{"compound": "KNb(PO4)2", "space_group": "C2/m", "method": "r²SCAN", "magnetization M [μB per atom]": 0.00}